Computed values

According to PBEsol, monoclinic Ba3Hg4Ge2 in C2/m, no. 12 has a volume per atom of 29.7 Å3/atom.

According to MGGAC, cubic Ba2ScRuO6 in Fm-3m, no. 225 (remark: not the ground state) has a magnetic moment of 0.30 μB/atom.

According to PBEsol, CdSbO2Cl in C2/m has a lowest zone-center optical phonon frequency (negative if imaginary) of 11.07 1/cm, a direction-averaged optical dielectric constant of 5.491 and a directionally averaged long-wavelength refractive index of 2.343.

At the PBEsol level, orthorhombic Sr12Ag2TlIn in Cmmm, no. 65 shows a heat of formation of -0.17 eV per atom.